1. Ti6MnSb2 (P-62m): r2SCAN mean atomic volume 18 Å³/atom
2. HoRu4B4 (I41/acd): r2SCAN E_form -0.5 eV per atom
3. Sr2Pt4Zn3Sn (P-4m2): r2SCAN optical dielectric constant (real part, 633 nm) -8.7, imaginary relative permittivity (2nk) at 633 nm 15
4. CaRu2Ge2 (I4/mmm): r2SCAN E_form -0.6 eV per atom